When the transition state in the aqueous cleavage of the Si-O bond of Si(OSiH3)(CH3)2-OSiH3 (a cluster model of a low-k organosilicate) by HF with H3O⁺ (3 further explicit waters, etchant at 1 mol/L, its parts already together, direct path with no adduct; at this point: Si-F forms, Si-O breaks and 3 H transfers) is calculated with ωB97M-V/SMD//B3LYP-D4, the Wiberg index of the scissile Si–O bond to the leaving group is 0.46, the IAO atomic charge at the Si centre is 1.68 e, the leaving-oxygen IAO charge is -0.93 e and the Wiberg index of the developing Si···F bond is 0.29.

We ran ωB97M-V/SMD//B3LYP-D4 on the second transition state in the aqueous cleavage of the Si-O bond of Si(OH)2-O in the ring Si(OH)2O(Si(OH)2O)2 (a cluster model of strained SiO2) by F⁻ (3 further explicit waters, etchant at 1 mol/L, associative path; at this point: Si-O breaks) and found that its Wiberg index of the scissile Si–O bond to the leaving group is 0.22, its IAO atomic charge at the Si centre is 1.95 e and its leaving-oxygen IAO charge is -1.06 e.

We ran ωB97M-V/SMD//B3LYP-D4 on the Si(OSiH₃)(OH)₂-OH cluster model of SiO₂ at the third transition state of silicon–oxygen bond scission by HF₂⁻ in water (3 further explicit waters, etchant at 1 mol/L, associative path; at this point: Si-O breaks) and found that its Wiberg index of the scissile Si–O bond to the leaving group is 0.23, its IAO atomic charge at the Si centre is 1.94 e and its leaving-oxygen IAO charge is -0.76 e.

We ran ωB97M-V/SMD//B3LYP-D4 on the first transition state in the aqueous cleavage of the Si-O bond of Si(NH2)2(OH)-OSiH3 (a cluster model of silicon oxynitride) by HF2⁻ (3 further explicit waters, etchant at 1 mol/L, associative path; at this point: Si-F forms) and found that its Wiberg index of the scissile Si–O bond to the leaving group is 0.72, its IAO atomic charge at the Si centre is 1.87 e, its leaving-oxygen IAO charge is -1.02 e and its Wiberg index of the developing Si···F bond is 0.12.

When the first transition state in the aqueous cleavage of the Si-O bond of SiH(OSiH3)2-OSiH3 (a cluster model of hydrogen silsesquioxane) by water (helped by H3PO4) (3 further explicit waters, etchant at 1 mol/L, associative path; at this point: Si-O forms) is calculated with ωB97M-V/SMD//B3LYP-D4, the Wiberg index of the scissile Si–O bond to the leaving group is 0.70, the IAO atomic charge at the Si centre is 1.62 e, the leaving-oxygen IAO charge is -0.99 e and the Wiberg index of the developing Si···O bond is 0.23.

When the third intermediate in the aqueous cleavage of the Si-O bond of SiF3-OSiH3 (a cluster model of SiO2) by HF (3 further explicit waters, etchant at 1 mol/L, associative path; at this point: adduct) is calculated with ωB97M-V/SMD//B3LYP-D4, the Wiberg index of the scissile Si–O bond to the leaving group is 0.39, the IAO atomic charge at the Si centre is 2.00 e and the leaving-oxygen IAO charge is -0.83 e.

When the second intermediate in the aqueous cleavage of the Si-O bond of SiF2-O in the ring SiF2O(SiH2O)3 (a cluster model of SiO2) by HF with H3O⁺ (3 further explicit waters, etchant at 1 mol/L, its parts already together, associative path; at this point: adduct) is calculated with ωB97M-V/SMD//B3LYP-D4, the Wiberg index of the scissile Si–O bond to the leaving group is 0.72, the IAO atomic charge at the Si centre is 2.03 e and the leaving-oxygen IAO charge is -1.02 e.

When the intermediate in the aqueous cleavage of the Si-O bond of Si(OH)F2-OSiH3 (a cluster model of SiO2) by OH⁻ with N(CH3)4⁺ (3 further explicit waters, etchant at 1 mol/L, its parts already together, associative path; at this point: adduct) is calculated with ωB97M-V/SMD//B3LYP-D4, the Wiberg index of the scissile Si–O bond to the leaving group is 0.67, the IAO atomic charge at the Si centre is 1.94 e and the leaving-oxygen IAO charge is -1.02 e.

We ran ωB97M-V/SMD//B3LYP-D4 on the second intermediate in the aqueous cleavage of the Si-O bond of Si(OSiH3)2F-OSiH3 (a cluster model of SiO2) by two HF (3 further explicit waters, etchant at 1 mol/L, its parts already together, associative path; at this point: adduct) and found that its Wiberg index of the scissile Si–O bond to the leaving group is 0.39, its IAO atomic charge at the Si centre is 1.97 e and its leaving-oxygen IAO charge is -0.85 e.

When the second transition state in the aqueous cleavage of the Si-O bond of Si(OH)3-OSiH3 (a cluster model of SiO2) by water (helped by acetic acid) (3 further explicit waters, etchant at 1 mol/L, associative path; at this point: H transfer) is calculated with ωB97M-V/SMD//B3LYP-D4, the Wiberg index of the scissile Si–O bond to the leaving group is 0.55, the IAO atomic charge at the Si centre is 1.87 e and the leaving-oxygen IAO charge is -1.02 e.

We ran ωB97M-V/SMD//B3LYP-D4 on transition state 1 of the Si(OH)₃-OSi(OH)₃ + OH⁻ reaction in water (Si–O scission, cluster model of SiO₂) (no further explicit waters, etchant at 1 mol/L, associative path; at this point: Si-O forms and H transfer) and found that its Wiberg index of the scissile Si–O bond to the leaving group is 0.68, its IAO atomic charge at the Si centre is 1.89 e, its leaving-oxygen IAO charge is -1.04 e and its Wiberg index of the developing Si···O bond is 0.34.

We ran ωB97M-V/SMD//B3LYP-D4 on the intermediate in the aqueous cleavage of the Si-O bond of Si(OH)2-O in the ring Si(OH)2O(Si(OH)2O) (a cluster model of strained SiO2) by HF (3 further explicit waters, etchant at 1 mol/L, associative path; at this point: adduct) and found that its Wiberg index of the scissile Si–O bond to the leaving group is 0.43, its IAO atomic charge at the Si centre is 1.93 e, its leaving-oxygen IAO charge is -1.01 e and its WBI of the newly formed Si–F bond is 0.53.

We ran ωB97M-V/SMD//B3LYP-D4 on the SiO₂ model cluster Si(OH)₃-OSiF₃ at the second transition state of its silicon–oxygen bond scission by HF in aqueous medium (3 further explicit waters, etchant at 1 mol/L, associative path; at this point: Si-O breaks and H transfer) and found that its Wiberg index of the scissile Si–O bond to the leaving group is 0.20, its IAO atomic charge at the Si centre is 1.96 e and its leaving-oxygen IAO charge is -1.03 e.

We ran ωB97M-V/SMD//B3LYP-D4 on the intermediate in the aqueous cleavage of the Si-O bond of Si(OH)3-OZr(OH)3 (a cluster model of a silicate of Zr) by water (3 further explicit waters, in pure water, associative path; at this point: adduct) and found that its Wiberg index of the scissile Si–O bond to the leaving group is 0.43, its IAO atomic charge at the Si centre is 1.87 e and its leaving-oxygen IAO charge is -0.83 e.

When the first transition state in the aqueous cleavage of the Si-O bond of SiH2(OSiH3)-OSiH3 (a cluster model of hydrogen silsesquioxane) by HF2⁻ (3 further explicit waters, etchant at 1 mol/L, associative path; at this point: Si-F forms) is calculated with ωB97M-V/SMD//B3LYP-D4, the Wiberg index of the scissile Si–O bond to the leaving group is 0.71, the IAO atomic charge at the Si centre is 1.34 e, the leaving-oxygen IAO charge is -1.01 e and the Wiberg index of the developing Si···F bond is 0.20.

We ran ωB97M-V/SMD//B3LYP-D4 on the second transition state in the aqueous cleavage of the Si-O bond of Si(OH)2-O in the ring Si(OH)2O(Si(OH)2O)3 (a cluster model of SiO2) by HF2⁻ (3 further explicit waters, etchant at 1 mol/L, associative path; at this point: H transfer) and found that its Wiberg index of the scissile Si–O bond to the leaving group is 0.67, its IAO atomic charge at the Si centre is 1.92 e and its leaving-oxygen IAO charge is -1.02 e.

When the first transition state in the aqueous cleavage of the Si-O bond of SiF3-OSi(OH)2F (a cluster model of SiO2) by HF with H3O⁺ (3 further explicit waters, etchant at 1 mol/L, its parts already together, associative path; at this point: Si-F forms and H transfer) is calculated with ωB97M-V/SMD//B3LYP-D4, the Wiberg index of the scissile Si–O bond to the leaving group is 0.74, the IAO atomic charge at the Si centre is 2.10 e, the leaving-oxygen IAO charge is -1.02 e and the Wiberg index of the developing Si···F bond is 0.20.

We ran ωB97M-V/SMD//B3LYP-D4 on the first transition state in the aqueous cleavage of the Si-O bond of Si(OH)2F-OSiH3 (a cluster model of SiO2) by acid hydrolysis with H3O⁺ (3 further explicit waters, etchant at 1 mol/L, associative path; at this point: Si-O forms) and found that its Wiberg index of the scissile Si–O bond to the leaving group is 0.72, its IAO atomic charge at the Si centre is 1.97 e, its leaving-oxygen IAO charge is -1.02 e and its Wiberg index of the developing Si···O bond is 0.22.

We ran ωB97M-V/SMD//B3LYP-D4 on the SiO₂ model cluster Si(OH)₃-OSiH₃ at the second transition state of its silicon–oxygen bond scission by HCl in aqueous medium (3 further explicit waters, etchant at 1 mol/L, its parts already together, associative path; at this point: Si-O breaks) and found that its Wiberg index of the scissile Si–O bond to the leaving group is 0.23, its IAO atomic charge at the Si centre is 1.75 e and its leaving-oxygen IAO charge is -0.86 e.

We ran ωB97M-V/SMD//B3LYP-D4 on the Si(OSiH₃)₂(OH)-OSiH₃ cluster model of SiO₂ at the third transition state of silicon–oxygen bond scission by H₂F₃⁻ in water (3 further explicit waters, etchant at 1 mol/L, associative path; at this point: Si-O breaks) and found that its Wiberg index of the scissile Si–O bond to the leaving group is 0.24, its IAO atomic charge at the Si centre is 1.94 e and its leaving-oxygen IAO charge is -0.87 e.

When the second transition state for H₃PO₄-assisted hydrolysis of the Si–O bond in the SiO₂ cluster model Si(OSiH₃)₂(OCH₃)-OSiH₃ in aqueous solution (3 further explicit waters, etchant at 1 mol/L, associative path; at this point: H transfer) is calculated with ωB97M-V/SMD//B3LYP-D4, the Wiberg index of the scissile Si–O bond to the leaving group is 0.72, the IAO atomic charge at the Si centre is 1.87 e and the leaving-oxygen IAO charge is -1.00 e.

When the third transition state in the aqueous cleavage of the Si-O bond of SiF3-OPO(OH)2 (a cluster model of phosphosilicate glass) by water (3 further explicit waters, in pure water, associative path; at this point: Si-O breaks) is calculated with ωB97M-V/SMD//B3LYP-D4, the Wiberg index of the scissile Si–O bond to the leaving group is 0.24, the IAO atomic charge at the Si centre is 2.06 e and the leaving-oxygen IAO charge is -0.99 e.

We ran ωB97M-V/SMD//B3LYP-D4 on the third transition state in the aqueous cleavage of the Si-O bond of Si(OSiH3)2F-OSiH3 (a cluster model of SiO2) by two HF (3 further explicit waters, etchant at 1 mol/L, its parts already together, associative path; at this point: Si-O breaks) and found that its Wiberg index of the scissile Si–O bond to the leaving group is 0.24, its IAO atomic charge at the Si centre is 1.99 e and its leaving-oxygen IAO charge is -0.86 e.

When the second transition state in the aqueous cleavage of the Si-O bond of SiF2-O in the ring SiF2O(SiH2O) (a cluster model of strained SiO2) by OH⁻ (3 further explicit waters, etchant at 1 mol/L, associative path; at this point: Si-O breaks) is calculated with ωB97M-V/SMD//B3LYP-D4, the Wiberg index of the scissile Si–O bond to the leaving group is 0.26, the IAO atomic charge at the Si centre is 1.97 e and the leaving-oxygen IAO charge is -1.04 e.

We ran ωB97M-V/SMD//B3LYP-D4 on the intermediate in the aqueous cleavage of the Si-O bond of SiF2-O in the ring SiF2O(SiH2O) (a cluster model of strained SiO2) by acid hydrolysis with H3O⁺ (3 further explicit waters, etchant at 1 mol/L, associative path; at this point: adduct) and found that its Wiberg index of the scissile Si–O bond to the leaving group is 0.46, its IAO atomic charge at the Si centre is 1.99 e and its leaving-oxygen IAO charge is -0.97 e.

When the third transition state in the aqueous cleavage of the Si-O bond of Si(OSiH3)F2-OSiH3 (a cluster model of SiO2) by F⁻ with NH4⁺ (3 further explicit waters, etchant at 1 mol/L, its parts already together, associative path; at this point: 3 H transfers) is calculated with ωB97M-V/SMD//B3LYP-D4, the Wiberg index of the scissile Si–O bond to the leaving group is 0.52, the IAO atomic charge at the Si centre is 1.91 e and the leaving-oxygen IAO charge is -1.01 e.

We ran ωB97M-V/SMD//B3LYP-D4 on the second intermediate in the aqueous cleavage of the Si-O bond of Si(OH)3-OSiH3 (a cluster model of SiO2) by two HF (3 further explicit waters, etchant at 1 mol/L, its parts already together, associative path; at this point: adduct) and found that its Wiberg index of the scissile Si–O bond to the leaving group is 0.41, its IAO atomic charge at the Si centre is 1.93 e, its leaving-oxygen IAO charge is -0.86 e and its WBI of the newly formed Si–F bond is 0.52.

When the second transition state in the aqueous cleavage of the Si-O bond of SiF2-O in the ring SiF2O(SiH2O)2 (a cluster model of strained SiO2) by water (3 further explicit waters, in pure water, associative path; at this point: H transfer) is calculated with ωB97M-V/SMD//B3LYP-D4, the Wiberg index of the scissile Si–O bond to the leaving group is 0.55, the IAO atomic charge at the Si centre is 1.96 e and the leaving-oxygen IAO charge is -1.03 e.

When the first intermediate in the aqueous cleavage of the Si-O bond of SiF2-O in the ring SiF2O(SiH2O)4 (a cluster model of SiO2) by acid hydrolysis with H3O⁺ (3 further explicit waters, etchant at 1 mol/L, associative path; at this point: adduct) is calculated with ωB97M-V/SMD//B3LYP-D4, the Wiberg index of the scissile Si–O bond to the leaving group is 0.66, the IAO atomic charge at the Si centre is 1.99 e and the leaving-oxygen IAO charge is -1.00 e.

When the intermediate in the aqueous cleavage of the Si-O bond of Si(SiH3)3-OH (a cluster model of silicon) by F⁻ (3 further explicit waters, etchant at 1 mol/L, associative path; at this point: adduct) is calculated with ωB97M-V/SMD//B3LYP-D4, the Wiberg index of the scissile Si–O bond to the leaving group is 0.47, the IAO atomic charge at the Si centre is 0.60 e, the leaving-oxygen IAO charge is -0.87 e and the WBI of the newly formed Si–F bond is 0.35.

When the first transition state in the aqueous cleavage of the Si-O bond of Si(OH)3-OH by NH2O⁻ (3 further explicit waters, etchant at 1 mol/L, associative path; at this point: Si-O forms) is calculated with ωB97M-V/SMD//B3LYP-D4, the Wiberg index of the scissile Si–O bond to the leaving group is 0.61, the IAO atomic charge at the Si centre is 1.87 e, the leaving-oxygen IAO charge is -0.91 e and the Wiberg index of the developing Si···O bond is 0.25.

When the second transition state of attack by aqueous HF with H₃O⁺ on the SiO₂ model cluster Si(OH)₃-OSi(OH)₃ (Si–O cleavage pathway) (3 further explicit waters, etchant at 1 mol/L, its parts already together, associative path; at this point: 2 H transfers) is calculated with ωB97M-V/SMD//B3LYP-D4, the Wiberg index of the scissile Si–O bond to the leaving group is 0.63, the IAO atomic charge at the Si centre is 1.92 e and the leaving-oxygen IAO charge is -1.02 e.